Simulation summary

compound & case & functional & remark & result \\
\hline
amorphous SiO2 with 4.1 OH per nm² & tricarbonyl(trimethylenemethane)ruthenium adsorbed on a full inhibitor layer of benzotriazole (bound by benzotriazole + OH* → C6H4N3* + H2O; 2.1 per nm²), 1.45 nm² cell, gas at 10 Pa & transition-state theory on optB88-vdW//r2SCAN+rVV10 & not checked against measurements; one patch of a glass that a learned potential made; the slab has a lower form; with estimated vibrations & log10 of the equilibrium fractional coverage by the intact molecule, ignoring reactions (250 °C) -4.3 \\
amorphous Si$_{3}$N$_{4}$, surface groups: 4.3 NH$_{2}$/nm² + 4.3 NH/nm² & HfCl4 adsorbed on a full inhibitor layer of HCOOH (bound by HCOOH + NH2* → CHO2* + NH3; 4.3 per nm²), 1.16 nm² slab cell, gas phase at 10 Pa & transition-state theory on optB88-vdW//r2SCAN+rVV10 & not checked against measurements; one patch of a glass that a learned potential made; the slab has a lower form; with estimated vibrations & log10 of the equilibrium fractional coverage by the intact molecule, ignoring reactions (250 °C) 0.0 \\
a-Al$_{2}$O$_{3}$ surface covered with fluorine at 7.2 atoms/nm² & RuO4 adsorbed, 1.11 nm² slab cell, gas phase at 10 Pa & transition-state theory on HSE06-D3(BJ)//r2SCAN+rVV10 & not checked against measurements; one patch of a glass that a learned potential made; the slab has a lower form & log10 of the equilibrium fractional coverage by the intact molecule, ignoring reactions (250 °C) -4.1 \\
clean Ru(0001) & (ethylcyclopentadienyl)(pyrrolyl)ruthenium adsorbed on a full inhibitor layer of acetic acid (bound by AcOH → C2H3O2* + ½ H2; 7.6 per nm²), 1.57 nm² slab cell, gas phase at 10 Pa & transition-state theory on rev-vdW-DF2//r2SCAN+rVV10 & not checked against measurements; with estimated vibrations & log10 of the equilibrium fractional coverage by the intact molecule, ignoring reactions (250 °C) -10.5 \\
clean Mo(110) & MoCl5 adsorbed on a full inhibitor layer of 1-octanethiol (bound by OctSH → C8H17S* + ½ H2; 5.9 per nm²), 1.54 nm² slab cell, gas phase at 10 Pa & transition-state theory on optB88-vdW//r2SCAN+rVV10 & not checked against measurements; the adsorbed precursor is ionized, so this holds only at about one per cell; with estimated vibrations & log10 of the equilibrium fractional coverage by the intact molecule, ignoring reactions (400 °C) -4.9 \\
a-InGaZnO$_{4}$ with an OH site density of 6.9 sites/nm² & tetrakis(dimethylamido)hafnium adsorbed on a full inhibitor layer of (dimethylamino)trimethylsilane (bound by SiMe3(NMe2) + H* → SiC3H9* + C2H7N; 3.4 per nm²), less one molecule per cell,, 1.16 nm² slab cell, gas phase at 10 Pa & transition-state theory on r2SCAN+rVV10 & not checked against measurements; one patch of a glass that a learned potential made; the slab has a lower form; with estimated vibrations & log10 of the equilibrium fractional coverage by the intact molecule, ignoring reactions (250 °C) -8.4 \\
bare TiN(100) & tetrakis(dimethylamido)hafnium adsorbed, 1.16 nm² cell, gas at 10 Pa & transition-state theory on r2SCAN+rVV10 & not checked against measurements & log10 of the equilibrium fractional coverage by the intact molecule, ignoring reactions (250 °C) 0.0 \\
clean Cu(111) & trichloro(cyclopentadienyl)hafnium adsorbed on a full inhibitor layer of butanethiol (bound by BuSH → C4H9S* + ½ H2; 6.1 per nm²), 1.48 nm² slab cell, gas phase at 10 Pa & transition-state theory on optB88-vdW//r2SCAN+rVV10 & not checked against measurements; with estimated vibrations & log10 of the equilibrium fractional coverage by the intact molecule, ignoring reactions (250 °C) -9.6 \\
a-HfO$_{2}$ with an OH site density of 6.7 sites/nm² & methoxo(methyl)bis(methylcyclopentadienyl)hafnium adsorbed on a full inhibitor layer of (dimethylamino)trimethylsilane (bound by SiMe3(NMe2) + H* → SiC3H9* + C2H7N; 2.5 per nm²), less one molecule per cell,, 1.19 nm² slab cell, gas phase at 10 Pa & transition-state theory on HSE06-D3(BJ)//r2SCAN+rVV10 & not checked against measurements; one patch of a glass that a learned potential made; with estimated vibrations & log10 of the equilibrium fractional coverage by the intact molecule, ignoring reactions (250 °C) -2.5 \\
clean W(110) & HfCl4 adsorbed on a full inhibitor layer of butyltrihydroxysilane (bound by Si(nBu)(OH)3 → SiC4H11O3* + ½ H2; 5.4 per nm²), less one molecule per cell,, 1.48 nm² slab cell, gas phase at 10 Pa & transition-state theory on rev-vdW-DF2//r2SCAN+rVV10 & not checked against measurements; the reference layer relaxed to a lower form; with estimated vibrations & log10 of the equilibrium fractional coverage by the intact molecule, ignoring reactions (250 °C) -10.4 \\
hydroxylated monoclinic ZrO2(-111), with 4.5 bridging OH per nm² & MoCl5 adsorbed on a full inhibitor layer of aniline (bound by aniline + OH* → C6H6N* + H2O; 2.3 per nm²), 1.33 nm² cell, gas at 10 Pa & transition-state theory on r2SCAN+rVV10 & not checked against measurements; with estimated vibrations & log10 of the equilibrium fractional coverage by the intact molecule, ignoring reactions (400 °C) 0.0 \\